Q: What does LDA (VWN) give for α-LiAlO2 (space group R-3m, #166) (external pressure of 3 GPa)?
A: The conduction-band effective mass is 0.53 mₑ.

Q: What does GGA-PBEsol give for Ca3Pt3CdPb intermetallic (space group R-3m, #166)?
A: The density of electronic states g(E) within roughly 0.2 eV on either side of the Fermi level is 0.430 states/eV per atom.

Task: estimate the LDA result for HfSiO4 (space group Cmmm, #65) (biaxially strained by +2.4% in the (001) plane).
Answer: computed band-gap energy 1.54 eV
Measurements on unstrained HfSiO4 (amorphous) find a band gap of 6.0 eV.

Q: What does GGA-PBEsol give for the titanium silicide TiSi (space group Cmmm, #65) (biaxially strained by -2.4% in the (100) plane) (remark: without LO-TO splitting)?
A: The highest-frequency Γ mode without LO–TO splitting is 385 1/cm.